According to r²SCAN+rVV10, a surface Co atom (bonded to 9 Co, and to W of the adsorbate; level with the adsorbate-free surface's top heavy atom) beside the adsorbed product of the step WF5* → WF4* + F* (earlier: WF6 dissociates at its bond to F) on bare Co(0001) (coverage 1.19 per nm²) (remark: the product may have lower forms) has a shortest Co-Co bond distance of 2.42 Å, a largest bond length d(Co–Co) of 2.54 Å and a Co–W bond length to the adsorbate of 2.21 Å.